formula	symmetry	case	theory	surface energy [J/m^2]
HgCd2	I4/mmm, #139	(111) facet	r2SCAN+rVV10	0.7